Calculated properties

Task: estimate the rev-vdW-DF2 result for HBr on Pt(111) with one fcc-hollow O per four surface Pt atoms in a (2×2) arrangement (molecular adsorbate, areal density 0.94 nm⁻²) (remark: at best metastable, as a reacted form is lower in r2SCAN+rVV10).
Answer: d$_{min}$(Br_ads-Pt_surf) 2.73 angstrom